Computed values

formula & symmetry & functional & result \\
\hline
K$_2$CdSnBi$_2$ & P3m1, #156 & PET-MAD-S 1.6 (machine-learned potential) & formation energy from the elements -0.32 eV per atom \\
TiMnIrSn & F$\bar{4}$3m, #216 & r2SCAN+rVV10 & atomic volume 14.7 Å³ per atom \\